Pd incorporated on the Hf sublattice in monoclinic HfO₂ (P2₁/c) (net spin 0 μB at charge 0 and 1 μB at charge -1) was studied in r2SCAN meta-GGA (remark: this method missed its lab check), where its acceptor level (0/-) above E_v equals 1.79 eV and its acceptor level (0/-) below E_c equals 2.80 eV.